Calculated properties

Task: estimate the r2SCAN result for a neutral Al interstitial in InAlSb2 in Pm (48-atom cell, from the pure elements) (remark: doubtful).
Answer: E_f 2.4 eV